DFT results

According to r2SCAN+rVV10, the added Ni atom (originally bonded to 4 Cl) carrying 1 CH3 (the surface has 1 Cl fewer) on NiCl2(10-14) with one added NiCl2 unit (A = 1.44 nm² per surface cell) (remark: another spin state is close in energy) has a Ni Bader charge of 0.73 e, an overall QTAIM (Bader) charge of the ligands of -0.09 e, an outward displacement of the Ni atom of 0.06 Å, a shortest Ni-surface bond distance, d_min of 2.17 Å and a number of unbroken bonds between the Ni atom and the surface of 3.